First-principles data

Q: What does ωB97M-V//ωB97X-D3(BJ) give for dissociative ionization of gas-phase SiH<sub>2</sub>(OH<sub>2</sub>) by electron impact to give SiH(OH<sub>2</sub>)⁺ + H + 2e⁻ (remark: not checked against measurements)?
A: The thermochemical onset at 0 K is 9.55 eV.

Q: What does PBE0-D3(BJ)//ωB97X-D3(BJ) give for the gas-phase ion-pair formation e⁻ + InMeF → InMe⁺ + F⁻ + e⁻ (remark: not checked against measurements)?
A: The thermochemical onset at 0 K is 7.69 eV.

Task: estimate the PBE0-D3(BJ)//ωB97X-D3(BJ) result for the gas-phase dissociative ionization e⁻ + Mo(NtBu)2Me → Mo(NtBu)2 + CH3⁺ + 2 e⁻ (remark: not checked against measurements; a ground state's spin is unsure).
Answer: thermochemical onset at 0 K 12.90 eV

Task: estimate the ωB97M-V//ωB97X-D3(BJ) result for the process e⁻ + Fe(CO)<sub>3</sub>(N<sub>2</sub>) → Fe(CO)<sub>2</sub>(N<sub>2</sub>)⁻ + CO (DEA, gas phase) (remark: not checked against measurements; the double hybrid and the other functionals disagree; spin-contaminated).
Answer: thermochemical onset at 0 K 0.28 eV

Task: estimate the B2GP-PLYP-D3(BJ)//ωB97X-D3(BJ) result for the reaction W(NH<sub>2</sub>)(g) + e⁻ → W(g) + NH<sub>2</sub>⁺(g) + 2e⁻ (remark: not checked against measurements; includes a large, rough spin-orbit shift; a ground state's spin is unsure).
Answer: thermochemical onset at 0 K 15.04 eV

Q: What does ωB97M-V//ωB97X-D3(BJ) give for dissociative electron attachment to gas-phase OsF<sub>3</sub> yielding F⁻ and OsF<sub>2</sub> (remark: not checked against measurements)?
A: The thermochemical onset at 0 K is 0.46 eV.

Q: What does PBE0-D3(BJ)//ωB97X-D3(BJ) give for the gas-phase ion-pair formation e⁻ + Se(SMe)2 → Se(SMe)⁺ + SMe⁻ + e⁻ (remark: not checked against measurements)?
A: The thermochemical onset at 0 K is 8.95 eV.

Q: What does CCSD(T)//ωB97X-D3(BJ) give for the gas-phase dissociative electron attachment e⁻ + GeH2Ph → GeH2 + Ph⁻ (remark: not checked against measurements)?
A: The thermochemical onset at 0 K is 1.56 eV.

Task: estimate the r²SCAN-D4//ωB97X-D3(BJ) result for the gas-phase dissociative electron attachment e⁻ + PMe2(OSiMe3) → PMe2 + OSiMe3⁻ (remark: not checked against measurements).
Answer: thermochemical onset at 0 K 1.23 eV

Q: What does r²SCAN-D4//ωB97X-D3(BJ) give for the gas-phase dissociative ionization e⁻ + MoCl(PMe3) → MoCl⁺ + PMe3 + 2 e⁻ (remark: not checked against measurements)?
A: The thermochemical onset at 0 K is 10.01 eV.

Q: What does B2GP-PLYP-D3(BJ)//ωB97X-D3(BJ) give for the gas-phase ion-pair formation e⁻ + RuF2(OH) → RuF(OH)⁺ + F⁻ + e⁻ (remark: not checked against measurements; a ground state's spin is unsure)?
A: The thermochemical onset at 0 K is 9.59 eV.

Task: estimate the r²SCAN-D4//ωB97X-D3(BJ) result for the gas-phase dissociative electron attachment e⁻ + GeH3I → GeH2I⁻ + H (remark: not checked against measurements).
Answer: thermochemical onset at 0 K 0.86 eV

Task: estimate the PBE0-D3(BJ)//ωB97X-D3(BJ) result for dissociative electron capture by CH<sub>2</sub>=CF in the gas phase to give CH<sub>2</sub>C⁻ and atomic fluorine (parent molecule: 1-fluorovinyl radical) (remark: not checked against measurements).
Answer: thermochemical onset at 0 K 3.51 eV

Task: estimate the r²SCAN-D4//ωB97X-D3(BJ) result for the gas-phase dissociative electron attachment e⁻ + MoCp2Cl2 → MoCpCl2 + Cp⁻ (remark: not checked against measurements).
Answer: thermochemical onset at 0 K 0.65 eV

Q: What does CCSD(T)//ωB97X-D3(BJ) give for the gas-phase dissociative ionization e⁻ + pyridine → C5H4N (SMILES [c]1ccncc1) + H⁺ + 2 e⁻?
A: The thermochemical onset at 0 K is 18.37 eV.

Task: estimate the PBE0-D3(BJ)//ωB97X-D3(BJ) result for the gas-phase ion-pair formation e⁻ + GaH2Ph → GaHPh⁺ + H⁻ + e⁻ (remark: not checked against measurements).
Answer: thermochemical onset at 0 K 8.98 eV

Task: estimate the CCSD(T)//ωB97X-D3(BJ) result for dissociative electron attachment to gas-phase WOI<sub>2</sub> yielding O⁻ and WI<sub>2</sub> (remark: not checked against measurements; some of this molecule's thresholds have a large triples correction).
Answer: thermochemical onset at 0 K 6.29 eV

Q: What does B2GP-PLYP-D3(BJ)//ωB97X-D3(BJ) give for the gas-phase dissociative electron attachment e⁻ + PMe2(NEt2) → PMe2⁻ + NEt2 (remark: not checked against measurements)?
A: The thermochemical onset at 0 K is 2.38 eV.

Task: estimate the PBE0-D3(BJ)//ωB97X-D3(BJ) result for the gas-phase dissociative ionization e⁻ + TiH2Cl → TiHCl + H⁺ + 2 e⁻ (remark: not checked against measurements).
Answer: thermochemical onset at 0 K 16.04 eV

Q: What does PBE0-D3(BJ)//ωB97X-D3(BJ) give for the gas-phase ion-pair formation e⁻ + In(CH2SiMe3)Cl2 → InCl2⁻ + CH2SiMe3⁺ (rearranged) + e⁻ (remark: not checked against measurements)?
A: The thermochemical onset at 0 K is 5.84 eV.

Task: estimate the PBE0-D3(BJ)//ωB97X-D3(BJ) result for the electron-impact fragmentation of PH(CF<sub>3</sub>) gas into a rearranged P(CF<sub>3</sub>)⁺ cation and the atomic anion H⁻ (remark: not checked against measurements).
Answer: thermochemical onset at 0 K 10.81 eV

Q: What does CCSD(T)//ωB97X-D3(BJ) give for the electron-induced heterolytic cleavage C<sub>2</sub>F<sub>6</sub> → C<sub>2</sub>F<sub>5</sub>⁺ + F⁻ in the gas phase (parent molecule: hexafluoroethane) (remark: not checked against measurements)?
A: The thermochemical onset at 0 K is 11.29 eV.

Q: What does ωB97M-V//ωB97X-D3(BJ) give for the gas-phase dissociative electron attachment e⁻ + phenol → C6H5O (SMILES Oc1[c]cccc1) + H⁻ (remark: not checked against measurements)?
A: The thermochemical onset at 0 K is 4.07 eV.

Task: estimate the B2GP-PLYP-D3(BJ)//ωB97X-D3(BJ) result for the gas-phase dissociative ionization e⁻ + GeCl3(NEtMe) → GeCl3⁺ + NEtMe + 2 e⁻ (remark: not checked against measurements).
Answer: thermochemical onset at 0 K 11.60 eV